First-principles data

## wurtzite indium bismuthide, (11$\bar{2}$0) slab, 4.7 Å thick
WC results
IP: 4.48 eV

## Cd$_{2}$PbSTe$_{2}$ (P3m1, no. 156), (11$\bar{2}$0) slab, 7.0 Å thick
DFT (r2SCAN) results
E$_{surf}$: 0.23 J/m²